Computed values

Compound & Symmetry & Theory & Result \\
\hline
AgAu2Al & Cm & PET-OMAD-S (machine-learned potential) & G_VRH 24.89 GPa; E_Hill 70.21 GPa; polycrystalline Poisson's ratio ν (Hill average) 0.410; isotropic aggregate VP 3.484 km/s; isotropic aggregate VS 1.358 km/s; Debye temperature from elastic constants 180.9 K \\
CaRhP & P-6m2 & PET-OMat-S (machine-learned potential) & G_VRH 44.72 GPa; E_Hill 115.7 GPa; elastic stiffness constant C11 206.2 GPa; elastic stiffness constant C12 119.2 GPa; elastic stiffness constant C13 23.93 GPa; elastic stiffness constant C33 142.8 GPa \\
Hg3AsClI2 & Pm & PET-MAD-S 1.6 (machine-learned potential) & G_VRH 7.90 GPa; E_Hill 20.90 GPa; polycrystalline Poisson's ratio ν (Hill average) 0.323; isotropic aggregate VP 2.097 km/s; isotropic aggregate VS 1.074 km/s; Debye temperature from elastic constants 111.2 K \\
B2CTe & I-42d & PBEsol & G_VRH 144.0 GPa; E_Hill 338.5 GPa; elastic stiffness constant C11 342.3 GPa; elastic stiffness constant C12 61.52 GPa; elastic stiffness constant C13 110.0 GPa; elastic stiffness constant C33 315.6 GPa \\
K2Li2HfSe4 & C2/m & PET-OMat-S (machine-learned potential) & G_VRH 18.79 GPa; E_Hill 46.85 GPa; polycrystalline Poisson's ratio ν (Hill average) 0.247; isotropic aggregate VP 3.574 km/s; isotropic aggregate VS 2.072 km/s; Debye temperature from elastic constants 235.0 K \\
Hf3Co6AlIn2 & Immm & MACE-MPA-0 (machine-learned potential) & G_VRH 79.61 GPa; E_Hill 206.3 GPa; maximum phonon frequency at Γ (simulation cell) 300.4 cm⁻¹; mixing enthalpy with respect to Fm-3m HfCo2Al and Fm-3m HfCo2In 7.538 meV per atom; polycrystalline Poisson's ratio ν (Hill average) 0.296; isotropic aggregate VP 5.020 km/s \\
pseudocubic Si3P4 & P-43m & MACE-MPA-0+D3(BJ) (machine-learned potential) & G_VRH 41.95 GPa; E_Hill 109.2 GPa; elastic stiffness constant C11 130.4 GPa; elastic stiffness constant C12 72.28 GPa; elastic stiffness constant C44 53.66 GPa; polycrystalline Poisson's ratio ν (Hill average) 0.301 \\
Na2SrPbI6 & R3 & MACE-MPA-0 (machine-learned potential) & G_VRH 5.84 GPa; E_Hill 15.48 GPa; elastic stiffness constant C11 21.21 GPa; elastic stiffness constant C12 10.93 GPa; elastic stiffness constant C13 11.53 GPa; elastic stiffness constant C33 22.66 GPa \\